{"formula": "SiH2I2 adsorbed on Co/Si-terminated CoSi(100) precovered with 1.3 iPr-amd per nm²", "case": "1.56 nm² cell, iPr-amd: N,N'-diisopropylacetamidinate", "xc": "RPBE//rev-vdW-DF2", "remark": "the same calculation in rev-vdW-DF2 missed its lab check on clean surfaces", "adsorption energy (negative if bound) [eV]": -0.20}
{"formula": "wurtzite GaN", "sg": "P63mc", "case": "pair made of a B-for-Ga substitution and a Fe-for-Ga substitution (B_{Ga}–Fe_{Ga}), charge 0, spin 5/2, about C1 symmetry, nucleus: Ga with 4 N at 1.95 to 1.96 Å, 3.22 Å from the atom with the most spin", "xc": "HSE06", "remark": "the isotropic part lacks core polarization", "principal ⁶⁹Ga hyperfine value (smallest in size) [MHz]": 5.11, "principal ⁶⁹Ga hyperfine value (middle in size) [MHz]": 5.91, "principal ⁶⁹Ga hyperfine value (largest in size) [MHz]": 8.28}
{"formula": "zincblende ZnSe", "sg": "F-43m", "case": "Sn-for-Zn substitution (Sn_{Zn}), total spin moment of 1 μB in the +1 charge state and 0 μB in the 0 charge state", "xc": "r²SCAN", "remark": "this method missed its lab check", "transition level above valence band (+1/0) [eV]": 1.12, "transition level below conduction band (+1/0) [eV]": 0.75}
{"formula": "ordered Mg0.125Zn0.875Se", "sg": "F-43m", "case": "Mo-for-Zn substitution (Mo_{Zn}), ordered alloy, Wyckoff position 4b, coordinated by 4 Se at an average distance of 2.47 Å", "xc": "HSE06", "distance from the Mo atom to its nearest neighbour, Se (charge +2) [Å]": 2.44, "displacement of the Mo atom from the lattice site (charge +2) [Å]": 0.04, "distance from the Mo atom to its nearest neighbour, Se (charge +1) [Å]": 2.49, "displacement of the Mo atom from the lattice site (charge +1) [Å]": 0.11, "distance from the Mo atom to its nearest neighbour, Se (charge 0) [Å]": 2.55, "displacement of the Mo atom from the lattice site (charge 0) [Å]": 0.05}
{"formula": "amorphous gallium zinc oxide with an atomic Ga:Zn ratio of 1:1", "case": "Ga atom (bonded to 4 O; to 5 O without the defect; 2.33 Å from the defect) at interstitial H (charge +1; as a hydroxyl; nearest metals Ga at 2.3 Å, Ga at 2.3 Å, Zn at 2.4 Å, Ga at 2.7 Å and Zn at 3.0 Å)", "xc": "HSE06 on r2SCAN geometries", "remark": "such values missed their lab check; a learned potential made the glass; includes a lasting rearrangement of the glass", "quadrupole coupling C_Q of ⁷¹Ga [MHz]": 25.8}
{"formula": "monoclinic ZrO2", "sg": "P21/c", "case": "Pd migration by the interstitial mechanism, path: the lowest for long-range travel within one plane, charge +2", "xc": "HSE06", "remark": "not checked against measurements", "lowest principal value of the saddle's elastic dipole less the ground state's orientation average (positive if it expands the crystal) [eV]": -7.4, "middle principal value of the saddle's elastic dipole less the ground state's orientation average (positive if it expands the crystal) [eV]": 9.3, "highest principal value of the saddle's elastic dipole less the ground state's orientation average (positive if it expands the crystal) [eV]": 29.3}
{"formula": "(2×2) phase of fcc-site O on Ir(111) at 1/4 ML coverage", "case": "C atom (in C7H9; bonded to H and 2 C; C-C 1.39 to 1.44 Å) of the adsorbed product of the step Ru(EtCp)2 → Ru(EtCp)* + EtCp*, coverage = 0.98/nm2", "xc": "PBEsol ΔSCF on r2SCAN+rVV10 geometries", "remark": "its lab check passed, but had no case like this; the product may have lower forms", "core-level C 1s binding energy (from the Fermi level, calibrated to one measured line) [eV]": 283.50}
{"formula": "HfO2/SiO2 on Si0.75Ge0.25(001) strained to Si", "case": "Si atom (bonded to 1 O at 1.66 Å and 3 Si at 2.38 to 2.47 Å; 2.0 Å from the defect's centre; 0.4 Å into the Si0.75Ge0.25 from the Si0.75Ge0.25/SiO2 interface at the channel's upper face) at an O vacancy with added F (charge -1; 0.6 Å into the amorphous SiO2 from the Si0.75Ge0.25/SiO2 interface at the channel's upper face) in a stack", "xc": "HSE06 ΔSCF", "remark": "atoms' shifts narrowly missed their lab check; one small model of the interface; the alloy is an ordered stand-in; the frozen core made Si's shifts 12% too large in test molecules", "core-level Si 2p binding-energy shift (relative to the mean line inside the Si0.75Ge0.25 without the defect) [eV]": 0.57}
{"formula": "O vacancy close to the GaAs(110)/HfO2 interface", "case": "2.0 Å into amorphous HfO2 from interface 1, the upper GaAs(110) face against HfO2, site bonded to 3 Hf", "xc": "r²SCAN", "remark": "one site in one model; the same calculation in HSE06 missed its lab check", "transition level above valence band of GaAs (+1/0) [eV]": 0.33}
{"formula": "HfZrO4", "sg": "Pc", "case": "F on O's site next to Y on Zr's site, an ordered alloy, in its lowest form at each charge", "xc": "r²SCAN", "remark": "not checked against measurements", "lowest principal value of the elastic dipole (positive if it expands the crystal) (charge 0) [eV]": 5.3, "middle principal value of the elastic dipole (positive if it expands the crystal) (charge 0) [eV]": 7.7, "highest principal value of the elastic dipole (positive if it expands the crystal) (charge 0) [eV]": 11.5}
{"formula": "WSi2", "sg": "I4/mmm", "case": "isolated 1.14 nm thick (110) slab, 5 atomic layers thick, top surface covered by an ordered fluorine overlayer at 5.6 atoms nm⁻², T = 300 K, current ∥ [1-1-1]", "xc": "RPBE on rescaled r2SCAN geometries", "remark": "not checked against measurements; functionals differ widely on its moments", "ballistic conductance per width (Fermi level shifted by -0.2 eV) [G₀/nm]": 5.65, "ballistic conductance per width (Fermi level shifted by -0.1 eV) [G₀/nm]": 6.65, "ballistic conductance per width (Fermi level shifted by +0.1 eV) [G₀/nm]": 6.11, "ballistic conductance per width (Fermi level shifted by +0.2 eV) [G₀/nm]": 5.25}
{"formula": "anatase TiO2", "sg": "I41/amd", "case": "Cu-for-Ti substitution (Cu_{Ti}), total spin moment of 2 μB in the -1 charge state and 1 μB in the -2 charge state", "xc": "DD-r2SCAN + one-dimensional multiphonon theory with HSE06 coupling", "remark": "the carrier changes its orbital on the way; from an extrapolated curve; other routes probably dominate; such values missed their lab check badly, and real capture can be far faster", "direct multiphonon capture cross-section at 300 K (electron capture at charge -1) [cm²]": 6.6e-20}
{"formula": "a-In–Ga–Zn–O with cation ratio In:Ga:Zn = 10:1:1", "case": "O atom (neighbours Zn at 2.05 Å (which has 4 O), In at 2.21 Å (5 O), In at 2.22 Å (5 O), In at 2.27 Å (5 O); 1.64 Å from the defect) at an O vacancy (charge +2; the missing O was bonded to 2 In and 1 Zn; nearest metals Zn at 1.9 Å, In at 2.2 Å, In at 2.3 Å, In at 3.2 Å and In at 3.5 Å)", "xc": "r2SCAN with a full core hole", "remark": "such values missed their lab check; a learned potential made the glass", "shift of the onset of the O K-edge absorption (relative to the same atom without the defect) [eV]": 0.11, "shift of the centroid of the O K-edge absorption (relative to the same atom without the defect) [eV]": -0.13}
{"formula": "zinc-blende ZnS(110) with 1 ML of H2S (one per surface Zn), one-third dissociated into SH and H", "case": "loss peak (mostly the S-H stretch of weakly hydrogen-bonded SH2 bonded to Zn) in the infrared difference spectrum (after less before, reacting groups only, field normal to the surface, 20 cm-1 line width) of the step S-H* + MoO2Cl2 → S-MoO2Cl* + HCl, simulation cell of 1.2 nm²", "xc": "r2SCAN+rVV10", "remark": "not checked against measurements; the product may have lower forms", "infrared intensity lost (per cell, as that of one line of the same height) [km/mol]": 8.5}
{"formula": "amorphous In-Ga oxide (In:Ga = 2:1)", "case": "In atom (bonded to 6 O; 3.77 Å from the defect) at an O vacancy (charge +2; the missing O was bonded to 2 In and 1 Ga; nearest metals Ga at 2.0 Å, In at 2.3 Å, In at 2.5 Å, Ga at 2.7 Å and In at 3.0 Å)", "xc": "LAK on r2SCAN geometries", "remark": "such values missed their lab check, which had only other elements; a learned potential made the glass", "quadrupole coupling C_Q of ¹¹⁵In [MHz]": 278}
{"formula": "a-In–Ga–Zn–O with cation ratio In:Ga:Zn = 2:1:3", "case": "Ga atom (neighbours O at 1.81, 1.86, 1.89 and 1.89 Å; nearest metal Zn at 3.06 Å), quenched structure 6, no defects", "xc": "r²SCAN", "remark": "not checked against measurements; a learned potential made the glass", "initial-state Ga 1s binding-energy shift (relative to its element's mean in the defect-free film) [eV]": 0.33}
{"formula": "a-In–Ga–Zn–O with cation ratio In:Ga:Zn = 1:3:6", "case": "O atom (bonded to 1 In, 2 Ga and 1 Zn at 1.87 to 2.28 Å), quenched structure 6, no defects", "xc": "HSE06 on r2SCAN geometries", "remark": "such values missed their lab check; a learned potential made the glass", "quadrupole coupling C_Q of ¹⁷O [MHz]": -1.82}
{"formula": "the reaction CH2OH* → CH2* + OH* on Co/Si-terminated CoSi2(110)", "xc": "rev-vdW-DF2", "C-O distance in the transition state (breaking bond) [Å]": 1.92, "magnitude of the transition state's imaginary frequency (rigid slab) [cm-1]": 434, "net Bader charge on the adsorbate in the transition state [e]": -1.10, "zero-point correction to the forward barrier [eV]": -0.08}
{"formula": "bare Si(100), with buckled dimers (p(2×2))", "case": "C atom (bonded to 3 H and C; one of 4 alike) of intact adsorbed Hf(NEtMe)4, coverage 0.42 per nm²", "xc": "PBEsol ΔSCF on r2SCAN+rVV10 geometries", "remark": "its lab check passed, but had no case like this", "core-level C 1s binding energy (from the vacuum level of the adsorbate-free surface, calibrated to one measured line) [eV]": 290.29}
{"formula": "Hf2Si2O5N2 with an amorphous structure", "case": "reaction Hf-O + HCl → Hf-Cl + H-O of one molecule with one Hf-O bond, at one 2.02 Å bond picked for a low transition state, with the attacked Hf bonded to 3 O and 2 N, and the leaving O to 1 Si and 1 Hf at an angle of 104° to the bond", "xc": "PBE0-D3(BJ) on r2SCAN+rVV10 geometries", "remark": "not checked against measurements; a learned potential made the glass; the search is unsure in glasses with a metal", "energy of the molecule beside the bond before it reacts (relative to the free gas and the empty glass) [eV]": 0.14}
{"formula": "hexagonal BN", "case": "pair made of a C-for-B substitution and a N monovacancy (C_{B}–V_{N}), at the measured lattice, charge +1, spin 1/2, about C2v symmetry, nucleus: B with 3 N at 1.44 to 1.45 Å, 5.16 Å from the atom with the most spin, mean of 2 alike", "xc": "DD-PBE0 on HSE06 geometries", "isotropic ¹¹B hyperfine coupling a [MHz]": 7.52, "axial ¹¹B hyperfine coupling b (A∥ = a + 2b) [MHz]": 0.98, "quadrupole coupling eQVzz/h of ¹¹B [MHz]": 3.75, "net spin on the atom (in its Voronoi cell) [electrons]": 0.006}
{"formula": "Ta", "sg": "Im-3m", "case": "Ga randomly substituted for Ta, concentration of 12.0 per 100 host sites", "xc": "PBEsol", "root-mean-square displacement of the atoms from their lattice sites [Å]": 0.08, "largest principal strain against the perfect crystal at equal volume (in any cell, uncertain by up to 2 points) [%]": 0.7}
{"formula": "HfSiO4", "sg": "I41/amd", "case": "pair made of a F-for-O substitution and antisite Si on the Hf sublattice (F_{O}–Si_{Hf}), lowest-energy configuration for each charge state", "xc": "DD-r2SCAN", "remark": "not checked against measurements", "relaxation volume (charge +1, Fermi level at the valence band top) [Å³]": -6.5, "relaxation volume (charge +1, Fermi level at the conduction band bottom) [Å³]": -2.6, "slope of the formation energy with tensile biaxial strain in the (001) plane (charge +1, Fermi level at the valence band top) [meV/%]": 326, "slope of the formation energy with tensile strain under uniaxial stress along [100] (charge +1, Fermi level at the valence band top, minimum over orientations) [meV/%]": 71, "slope of the formation energy with tensile strain under uniaxial stress along [100] (charge +1, Fermi level at the valence band top, maximum over orientations) [meV/%]": 238}
{"formula": "amorphous SiO2 with 4.1 OH per nm²", "case": "band of the Si-O stretch of OH bonded to Si (mixed with the motion of the slab's own bonds; the 2nd highest in wavenumber of 3 such; 2 modes per cell) at the reacting site after the step O-H* + HfCl4 → O-HfCl3* + HCl, 1.5 nm² cell", "xc": "r2SCAN+rVV10", "remark": "such values missed their lab check in r2SCAN+rVV10; one small patch, and a learned potential made the glass; the product may have lower forms", "harmonic wavenumber of the band's lowest mode [cm-1]": 970, "harmonic wavenumber of the band's highest mode [cm-1]": 1001, "harmonic wavenumber (as seen by a field normal to the surface) [cm-1]": 989, "harmonic wavenumber (as seen by a field parallel to the surface) [cm-1]": 970}
{"formula": "H-terminated Ge(110) (one H per surface Ge atom)", "case": "etch step F2(g) → 2 F (together on the site's own Ge), with the surface's Ge-Ge and Ge-Ge parted, and Ge-Ge formed (the first reaction of F2 near the Ge-H end group's bond of (*Ge)(*GeH)2GeH), in-plane cell area of 1.36 nm²", "xc": "HSE06-D3(BJ)//r2SCAN+rVV10", "remark": "not checked against measurements", "reaction energy (from the separated reactants to the product) [eV]": -4.84}
{"formula": "a Zn vacancy with added H near the interface of amorphous Al2O3 on ZnO(11-20)", "case": "2.3 Å into the ZnO from interface 1", "xc": "HSE06", "remark": "one site in one model; shallow levels aren't counted", "stable charge with the Fermi level at the VBM of ZnO [e]": 2, "stable charge with the Fermi level at the CBM of ZnO [e]": -1}
{"formula": "Pd2Al3", "sg": "P-3m1", "case": "isolated [2-1-10] wire in vacuum, 0.98 nm in diameter,, 20 atoms/cell, cell formula Al12Pd8, 300 K, I ∥ wire axis", "xc": "RPBE on rescaled r2SCAN geometries", "remark": "not checked against measurements", "ballistic conductance (Fermi level shifted by -0.2 eV) [G₀]": 7.80, "ballistic conductance (Fermi level shifted by -0.1 eV) [G₀]": 8.08, "ballistic conductance (Fermi level shifted by +0.1 eV) [G₀]": 8.07, "ballistic conductance (Fermi level shifted by +0.2 eV) [G₀]": 7.62}
{"formula": "CCC(ads) → C2(ads) + C(ads) on mixed-terminated (Al/Ru) RuAl(110)", "xc": "RPBE//rev-vdW-DF2", "remark": "not checked against measurements", "reaction energy (each species adsorbed separately) [eV]": -0.20}
{"formula": "Rh(100): cyclo[CH(O)CH2CH2CHCHCH2CH2CH]* → cyclo[CCH(O)CH2CH2CHCHCH2CH2]* + H*", "xc": "optB88-vdW//rev-vdW-DF2", "remark": "not checked against measurements", "reaction energy (each species adsorbed separately) [eV]": -0.65}
{"formula": "gaseous Bi(NMe2)", "case": "name: (dimethylamido)bismuth", "xc": "binary-encounter-Bethe (BEB) theory on G0W0 levels//ωB97X-D3(BJ)", "remark": "not checked against measurements; a ground state's spin is unsure", "total electron-impact ionization cross section at 50 eV [Å²]": 13.9, "total electron-impact ionization cross section at 70 eV [Å²]": 14.1, "total electron-impact ionization cross section at 100 eV [Å²]": 13.3, "total electron-impact ionization cross section at 200 eV [Å²]": 10.1, "total electron-impact ionization cross section at 500 eV [Å²]": 5.70, "total electron-impact ionization cross section at 1000 eV [Å²]": 3.41}
{"formula": "zincblende GaAs", "case": "arsenic vacancies, defect charge of +3", "xc": "r2SCAN + T-matrix", "remark": "not checked against measurements; the defect's scattering is probably a little low; a charged defect's resonance can depend on the cell's size; a lower structure may have been missed; this charge state may not be the stable one", "lowest resonant phonon-scattering frequency (sharp or broad, from the scattering phase shifts) [THz]": 3.5}
{"formula": "amorphous In-Ga-Zn oxide (In:Ga:Zn = 2:3:1)", "case": "O atom (bonded to 2 In, 1 Ga and 1 Zn; 3.07 Å from the defect) at interstitial H (charge -1; as H on metal; nearest metals In at 1.8 Å, Zn at 1.9 Å, Ga at 2.3 Å, In at 2.6 Å and In at 3.5 Å)", "xc": "HSE06 on r2SCAN geometries", "remark": "such values missed their lab check; a learned potential made the glass; usually not the lowest form at this charge; includes a lasting rearrangement of the glass", "quadrupole coupling C_Q of ¹⁷O [MHz]": 3.13}